| crystal | system | theory | remark | Bader charge of the reacting Si atom at the transition state [e] | Bader charge of the reacting H atom at the transition state [e] |
|---|---|---|---|---|---|
| a-SiO2 (4.1 OH/nm²) | reaction iPrOH → OiPr* + H* (by O-H scission, opening one of the surface's Si-O bonds; iPrOH = isopropanol), simulation cell cross-section 1.45 nm² | r2SCAN+rVV10 | one patch of a glass that a learned potential made; the slab has a lower form | 3.35 | 0.66 |